Computed values

Crystal & Symmetry & Method & Result \\
\hline
ordered ScMnSi$_{0.75}$Ge$_{0.25}$ & Pm & r²SCAN & density 4.538 g cm⁻³; ⟨d$_{NN}$⟩ 2.615 Å; lattice constant a 6.740 Å; b 3.864 Å; lattice parameter c 7.819 Å; conventional unit cell angle β 90.18 ° \\
Sc$_{3}$Lu$_{5}$C$_{6}$ & P1 & HSE06 & density 8.563 g cm⁻³; ⟨d$_{NN}$⟩ 2.280 Å; lattice constant a 6.446 Å; b 6.488 Å; lattice parameter c 6.498 Å; Sc–neighbour distance averaged over the 3 closest atoms 2.262 Å \\
Be$_{4}$SiC$_{3}$N$_{8}$ & C2 & HSE06 & density 3.334 g cm⁻³; ⟨d$_{NN}$⟩ 1.542 Å; lattice constant a 5.397 Å; b 7.244 Å; lattice parameter c 5.407 Å; conventional unit cell angle β 90.13 ° \\
ordered TlTa$_{0.5}$Nb$_{0.5}$OBr$_{4}$ & P1 & rev-vdW-DF2 & density 5.917 g cm⁻³; ⟨d$_{NN}$⟩ 2.464 Å; lattice constant a 6.866 Å; b 7.845 Å; lattice parameter c 8.661 Å; mean nearest-neighbor distance d$_{NN}$(Nb) 1.826 Å \\